DFT results

compound  space group  case  method  remark  result
CaZn2Sb2  P-3m1  (11-20) facet, 4.5 Å thick  DFT-PBEsol  -  IP 4.62 eV
LaLuO3 (lanthanum lutetium oxide)  P2_1/m  (010) facet, 7.5 Å thick  HSE06@PBE  doubtful: the cells may differ in a second way, such as a distortion that only some of them made, so their differences needn't come from the stated change  CBM depth below vacuum 1.19 eV
rock-salt yttrium bismuthide  -  (001) facet, 6.3 Å thick  WC  doubtful  density of states N(E) averaged over approximately EF ± 0.2 eV 0.119 states/eV per atom
SnGeSTe  R3m  -  DFT-PBEsol  -  cell volume per atom 24.9 Å³ per atom
β-silicon nitride  -  (0001) facet, 7.3 Å thick  PBE+D3  -  IP 5.57 eV
GaInO3  R3c  (11-20) facet, 5.3 Å thick  DFT-r2SCAN  -  CBM depth below vacuum 5.16 eV
CdZnCl4  C2/m  sheet, 2 layers  DFT (LDA)  -  calculated direct band gap 3.714 eV
Cs3SnPb2Br9  P-3m1  -  vdW-DF-C09  -  formation enthalpy -1.74 eV per atom
InGaSe2  R3m  atomically thin sheet, thickness 1 layer  HSE06@PBE  doubtful  IP 6.49 eV
TaNiB2  -  slab model of the (001) surface, roughly 8 angstroms thick  DFT-PBEsol  -  density of states N(E) averaged over approximately EF ± 0.2 eV 0.547 states/eV per atom
BaSrBiSb5  P4/mmm  -  MACE-MPA-0 (machine-learned potential)  -  cell volume per atom 31.1 Å³ per atom
TeSe  P3_221  substitutional I impurity at the Se site (ISe), biaxial ε∥ = +1.6% on (0001), doping level 1/12  PBE+D3(BJ)  -  lattice parameter a 4.234 Å; lattice parameter c 11.17 Å; mean dopant–neighbour distance over the 2 closest atoms 3.042 Å; change in average atomic volume 1.536 %
CaHfNP  R3m  (11-20) facet, 3.5 Å thick  DFT (LDA)  doubtful: it includes the strain energy of another functional's geometry  surface energy γ 1.08 J/m^2
Ga8Te2Se3S3  P3m1  -  PET-OMat-S+D3(BJ) (machine-learned potential)  -  GH 17.76 GPa; modulus of elasticity (Hill average) 44.58 GPa; elastic stiffness c11 85.76 GPa; elastic stiffness c12 23.43 GPa; elastic stiffness c13 11.47 GPa; elastic stiffness c33 36.22 GPa
WMoSSe3  P3m1  neutral S vacancy, 24-atom cell  PBE+D3(BJ)  -  average outward breathing displacement of the defect's nearest neighbours -0.047 Å; largest host-atom relaxation distance 0.054 Å
SnPBr  Cm  -  DFT-PBEsol  -  cell volume per atom 27.6 Å³ per atom
MoCoNiSi3  R3m  (11-20) surface, 7.5 Å film  DFT-PBE  -  density of states N(E) averaged over approximately EF ± 0.2 eV 0.622 states/eV per atom
LaFe4Sb12  Im-3  -  DFT-r2SCAN  -  largest local magnetic moment (spin contribution) 0.550 μ_B
MgZnSi2O6  C2/c  -  MACE-MPA-0 (machine-learned potential)  -  GH 60.52 GPa; modulus of elasticity (Hill average) 149.2 GPa; highest Γ-point phonon frequency of the simulation cell 1033 cm^-1; νH 0.232; polycrystalline P-wave velocity 7.036 km/s; transverse sound velocity vt of the polycrystalline aggregate 4.155 km/s
In2AlN3  Cmc2_1  (100) facet, 5.1 Å thick  DFT-PBEsol  -  IP 4.88 eV
AuCuSn8  C222  (100) facet, 6.4 Å thick  DFT-PBEsol  -  calculated energy gap 0.00 eV
CaSb2 (calcium diantimonide)  P2_1/m  (010) facet, 10.7 Å thick  DFT-r2SCAN  -  surface energy γ 0.65 J/m^2
Zr3Ge3N8  C2  neutral Ge vacancy defect (VGe) (site 2 of 2), periodic cell with 28 atoms  HSE06@PBE  -  calculated E_gap (HOMO-LUMO) 1.404 eV
RbBiO2  C2/c  (001) facet, 12.6 Å thick  DFT-PBE  -  IP 4.32 eV
Bi2FeRuO6  R3  -  DFT-PBE  doubtful: the cell and its end members may not have kept one structure  formation energy referenced to the R3c phases of BiRuO3 and BiFeO3 -15.97 meV/atom
Y2Sc2AlInN6  Cm  -  DFT-r2SCAN  -  direction-averaged hole mass mh (harmonic mean) 0.523 mₑ; formation energy referenced to the C2/m phases of Y2Sc3InN6 and Y2Al3InN6 42.21 meV/atom
Ca6N2BiSb  Fm-3m  -  optB88-vdW  -  calculated energy gap 0.38 eV
SnGe2  P-3m1  (10-11) facet, slab thickness 10.5 Å, H-passivated  DFT-PBE  -  density of states N(E) averaged over approximately EF ± 0.2 eV 0.041 states/eV per atom
PtNi6  C2/m  (100) facet, 10.0 Å thick  DFT-PBEsol  -  surface energy γ 2.70 J/m^2
ScNbC2  R-3m  neutral C vacancy defect (VC), -0.5% equibiaxial strain in (0001) ∥ cubic {111}, supercell size: 28 atoms, pure elemental reservoirs  rev-vdW-DF2  doubtful: it includes the strain energy of another functional's geometry  E_form 0.68 eV
Zr2Mo3WN6  Cm  -  DFT-PBEsol  -  density of states N(E) averaged over approximately EF ± 0.4 eV 0.301 states/eV per atom; formation energy referenced to the Cmc21 phases of ZrMo2N3 and ZrW2N3 -1.898 meV/atom
WSSe  R3m  sheet, 4 layers  PBE+D3(BJ)  doubtful  work function 5.57 eV